Calculations on a hydrogen–oxygen defect pair (H_i–O_N) in w-aluminum nitride (charge +1, spin 1/2, about Cs symmetry, nucleus: Al with 4 N at 1.88 to 1.90 Å, 3.96 Å from the atom with the most spin, mean of 2 alike) with DD-PBE0 on HSE06 geometries (remark: this charge is never the stable one; the sign means little, as η is near 1) yield a ²⁷Al nuclear quadrupole coupling constant (NQCC) of 2.00 MHz.
Calculations on carbon at the oxygen position (C_O) in low quartz (silica) (spin magnetic moments of 2 and 1 μB in charge states 0 and -1, respectively) with HISS (remark: this method missed its lab check) yield an E(-1/0) - E_VBM of 5.97 eV and an E_CBM - E(-1/0) of 3.00 eV.
With ωB97M-V//r²SCAN+rVV10, we obtain for NbCl5 adsorbed on hydroxylated anatase TiO2(001), with 4.7 terminal OH per nm² (coverage 0.78 per nm², intact) (remark: not checked against measurements; the real surface's reconstruction is left out) a binding energy to the surface (negative if bound) of -1.50 eV.
Calculations on the adsorbed product of the step S-H* + SiMe3(NMe2) → S-SiMe3* + HNMe2 on Ge(100)-(2×1) with every dimer capped by one SH and one H, the SH groups aligned on one side of the row (adsorbate coverage of 0.78 per nm²) with r²SCAN on r²SCAN+rVV10 geometries (remark: the product may have lower forms) yield a vacuum level with the adsorbate relative to that of the adsorbate-free surface of -0.46 eV.
With HSE06 hybrid DFT, we obtain for a vacancy–nitrogen defect pair (V_O–N_O) in wurtzite beryllium oxide in P63mc (ground-state configuration along the migration path) (remark: a rival form or path lies close; not checked against measurements) a relaxation volume ΔV_rel of the +1 charge state, Fermi energy at the valence band edge of 6.7 Å3 and a ΔV_rel (q = +1, EF = EC) of 14.7 Å3.
Calculations on the second intermediate in the aqueous cleavage of the Si-O bond of SiF3-OSi(OH)2F (a cluster model of SiO2) by HF (3 further explicit waters, etchant at 1 mol/L, associative path; at this point: adduct) with B3LYP-D4/C-PCM yield a silicon–oxygen separation along the bond to the leaving group of 1.708 Å.
With G0W0@r²SCAN + r²SCAN relaxation energies, we obtain for arsenic at the nitrogen position (As_N) in beta-silicon nitride (Wyckoff letter h, multiplicity 6, 3-fold coordinated by Si, mean bond length 1.74 Å) (remark: the host's gap may be too narrow; not converged with the cell's size; not checked against measurements) an E(0/+2) - E_VBM of 1.14 eV and an E(-2/0) - E_VBM of 5.41 eV.
Calculations on one Ne atom in amorphous Si40C44H60 (SiC:H, [H] = 42 at.%) with r²SCAN on r²SCAN+rVV10 geometries (remark: not checked against measurements; the glass is a bond-switching model) yield an overall permeation barrier along the optimal minimum-energy path (MEP) through the glass, referenced to the isolated gas species (5-cell median) of 0.96 eV and a migration barrier from the lowest-energy site to the highest saddle point on the most favorable path through the glass, median across 5 simulation cells of 0.97 eV.
With r2SCAN meta-GGA, we obtain for an O atom (bonded to 2 In, 1 Ga and 1 Zn; 2.73 Å from the defect) at an O vacancy (charge +2; the missing O was bonded to 1 In and 2 Ga; nearest metals Ga at 2.0 Å, In at 2.1 Å, Ga at 2.3 Å, Zn at 2.7 Å and In at 3.4 Å) in a-InGaZnO (In:Ga:Zn = 3:1:1) (remark: not checked against measurements; a learned potential made the glass; without the cell's charged background, about 0.2 eV higher per unit of positive charge; with the core hole its sign may differ) an initial-state ΔBE(O 1s) vs. the O mean in the defect-free film of 0.03 eV and an initial-state chemical shift of the O 1s XPS binding energy from the same atom's defect-free value of 0.23 eV.
With r²SCAN+rVV10, we obtain for the reaction MoO2Cl2 → MoO2Cl2* (between the inhibitors) at a full inhibitor layer of pivalic acid (bound by tBuCOOH → C5H9O* + O* + ½ H2; 2.6 per nm²) on bare Mo(110) (1.54 nm² cell) (remark: not checked against measurements; the inhibitors move aside, over an unknown barrier) a final-state energy with products adsorbed, relative to reactants at infinite separation of -2.62 eV.
With LAK on r²SCAN geometries, we obtain for Se-substituted GaN (P63mc, N-site dopant fraction 2.78%, dopant concentration 1.2×10²¹ cm⁻³) (regularly spaced neutral dopants, constrained to the pristine r2SCAN cell, no SO coupling) (remark: not checked against measurements) a dopant scattering strength for electrons 1.21 eV from the band edge at scattering vector 0.61 Å⁻¹, as rms matrix element times cell volume of 57 eV Å³.
With HSE06 hybrid DFT, we obtain for oxygen vacancy with incorporated nitrogen near the interface between amorphous Al2O3 and the amorphous InGaZnO4 beneath it (0.4 Å into the a-Al2O3 from interface 2) (remark: one site in one model; this method missed its lab check) a Fermi-contact term A_iso for N-14, atom of highest spin density, q = +3 of 18.7 MHz.